Calculated properties

[the Bethe-Salpeter equation (on r2SCAN's bands, from G0W0's gap)] petedunnite (CaZnSi2O6), gap: G0W0: calculated excitation energy of the lowest bright exciton (using the G0W0 quasiparticle gap) = 7.19 eV